Computed values

formula & theory & remark & log10 of the forward rate constant in s⁻¹ (200 °C) & log10 of the forward rate constant in s⁻¹ (300 °C) & log10 of the forward rate constant in s⁻¹ (400 °C) & log10 of the backward rate constant in s⁻¹ (300 °C, per site at unit coverages) \\
\hline
CH$_3$NH(a) → CH$_3$(a) + NH(a), Ti$_5$Si$_3$(0001), Si/Ti termination & harmonic transition-state theory on RPBE//rev-vdW-DF2 & its magnetic state may differ from rev-vdW-DF2's; the program warned about an electronic state & 5.1 & 6.6 & 7.6 & -9.7 \\